Calculated properties

Q: What does r2SCAN+rVV10 with HSE06 band edges give for P4/mbm Ta$_{3}$B$_{2}$(100) deposited on P4$_{1}$2$_{1}$2 SiO$_{2}$(001), lattice match 2 (remark: this method failed a lab check: a barrier's change between two metals on one substrate)?
A: The n-type SBH is 3.19 eV and the p-type SBH is 4.37 eV.

Q: What does r2SCAN+rVV10 with HSE06 band edges give for Fm$\bar{3}$m Al(111) deposited on F$\bar{4}$3m ScNiSb(110) (remark: this method failed a lab check: a barrier's change between two metals on one substrate)?
A: The n-type SBH is 0.258 eV and the p-type SBH is 0.102 eV.